First-principles data

6H-SiC (P63mc), started as P63mc (form 2) / SCAN (remark: doubtful: it includes the strain energy of another functional's geometry) / energy relative to the R3m structure: -1.77 meV/atom
CuAsSe2 (P-4m2) / GGA-PBE (remark: doubtful: it includes the strain energy of another functional's geometry) / energy relative to the R3m structure: 11.41 meV/atom
CdZnS2 (P3m1) / GGA-PBE / energy relative to the R3m structure: 1.23 meV/atom
cubic KNbO3 / GGA-PBE / energy relative to the R3m structure: 13.84 meV/atom
3R-CuAlO2 / GGA-PBE / energy relative to the R3m structure: -428.4 meV/atom
BiAs (P6_3/mmc) / revPBE / energy relative to the R3m structure: 118.6 meV/atom
GeTe (F-43m) / GGA-PBEsol / energy relative to the R3m structure: 353.6 meV/atom
GeSb2S4 (R-3m) / r2SCAN+rVV10 (remark: doubtful: it includes the strain energy of another functional's geometry) / energy relative to the R3m structure: 143.0 meV/atom
MgZnO2 (R-3m) / GGA-PBE / energy relative to the R3m structure: 26.91 meV/atom
2H-CdI2 / r2SCAN+D4 (remark: doubtful: it includes the strain energy of another functional's geometry) / energy relative to the R3m structure: -1.04 meV/atom
inverse spinel MgGa2O4 (Imma) / SevenNet-l3i5 (machine-learned potential) / energy relative to the R3m structure: -22.88 meV/atom
MgAl2O4 spinel / DFT-LDA (remark: doubtful: it includes the strain energy of another functional's geometry) / energy relative to the R3m structure: -52.77 meV/atom
h-BN / PET-OMAD-S (machine-learned potential) (remark: doubtful: it includes the strain energy of another functional's geometry) / energy relative to the R3m structure: 5.97 meV/atom
BaTiO3 (Amm2) / DFT-LDA (remark: doubtful: it includes the strain energy of another functional's geometry) / energy relative to the R3m structure: -0.01 meV/atom
hexagonal ZnS, started as wurtzite / r2SCAN+D4 / energy relative to the R3m structure: 1.54 meV/atom
rocksalt GeSe / DFT-LDA (remark: doubtful: it includes the strain energy of another functional's geometry) / energy relative to the R3m structure: 4.90 meV/atom
PbTiO3 (Amm2) / r²SCAN (remark: doubtful: it includes the strain energy of another functional's geometry) / energy relative to the R3m structure: -1.70 meV/atom
chalcopyrite AgInTe2 / AM05 (remark: doubtful: it includes the strain energy of another functional's geometry) / energy relative to the R3m structure: -52.20 meV/atom
SiSn (F-43m) / r²SCAN / energy relative to the R3m structure: -60.49 meV/atom
2H-WS2 (P6_3/mmc) / WC (remark: doubtful: it includes the strain energy of another functional's geometry) / energy relative to the R3m structure: -1.35 meV/atom